DFT results

Crystal	Case	Functional	Remark	Et − Ev (+1/0), 4H-SiC [eV]	Et − Ev (0/-1), 4H-SiC [eV]	Et − Ev (0/-2), 4H-SiC [eV]
C on Si's site near the interface of nitrided SiO2 on the polar faces of 4H-SiC	0.9 Å into the amorphous SiO2 from interface 2, the C face, (000-1), of 4H-SiC against nitrided SiO2, at a site bonded to 1 C + 3 O	HISS	one site in one model; one charge is only metastable; includes a wider rearrangement of the stack; its depth differs with its charge; the same calculation in HSE06 missed its lab check	-0.01	4.61	3.88